Computed values

compound  space group  theory  result
C14H12Br2O6Zn  C2/c, monoclinic  r2SCAN+rVV10  average electron effective mass 3.90 m_0
NiRu3P2  Pmc21, orthorhombic  DFT (r2SCAN)  Ni 3d partial density of states at the Fermi level per eV per Ni atom 0.88; Ru 4d partial density of states at the Fermi level per eV per Ru atom 1.04; P 3p partial density of states at the Fermi level per eV per P atom 0.17